DFT results

When the In-Co-Cu-Sn compound InCoCu2Sn8 (space group I4/mmm, No. 139) is calculated with MACE-MPA-0 (machine-learned potential), the lowest zone-centre optic mode frequency (negative when imaginary) is 39.67 cm⁻¹. We ran DFT (LDA) on the Y-Ni-Sn compound YNi4Sn (space group Cmmm, No. 65) and found that its electronic DOS in a window of about ±0.2 eV centered on the Fermi energy is 0.755 states/eV per atom.